Calculations on Na₂MgCl₄ (space group Cmmm) with r2SCAN yield a mean atomic volume of 24 Å^3/atom.
With HSE06, we obtain for Cs₂Cd₂SSe₂ (space group C2/m) (-2% biaxial strain in the (100) plane) a theoretical minimum direct band gap of 2.334 eV, an energy difference ΔE with respect to the unstrained lattice of 3.391 meV per atom and an avg. in-plane stress (+ = tension) of -0.812 GPa.